A (110) thin film of HfPtNiIn (about 9 Å thick) was studied in HSE06, where its theoretical band gap equals 0.00 eV.